| compound | case | method | oxygen–hydrogen bond length for the most positive hydrogen [angstrom] | zero-point vibrational energy (ZPVE) [kJ/mol] | CN_Ru |
|---|---|---|---|---|---|
| [Ru(C$_{3}$H$_{4}$N$_{2}$)(OH)(H$_{2}$O)$_{4}$]2+ (solvent: water) | octahedral, doublet, ligand bound by 1 ring N, protonated at ring N; ligand, in any protonation state: imidazole | B3LYP-D4/C-PCM with no outer waters | 0.974 | 499.7 | 6 |